DFT results

optB88-vdW gives a 2D slab of antimony tritelluride (space group P-3m1) (number of layers: 1) a formation energy of 0.0 eV per atom.